First-principles data

| Compound | System | Theory | Result |
|---|---|---|---|
| 4H-carborundum | carbon divacancy, 4H polytype, charge +1, spin 1/2, on the hexagonal site of C and the quasi-cubic site of C, about Cs symmetry | HSE06 | net spin on all the C atoms 0.33 electrons; net spin on all the Si atoms 0.67 electrons |
| alpha-quartz silicon(IV) oxide | C-for-Si substitution, charge +1, spin 1/2, about C1 symmetry | HSE06 | net spin on all the C atoms 0.00 electrons; net spin on all the O atoms 1.00 electrons; net spin on all the Si atoms 0.00 electrons |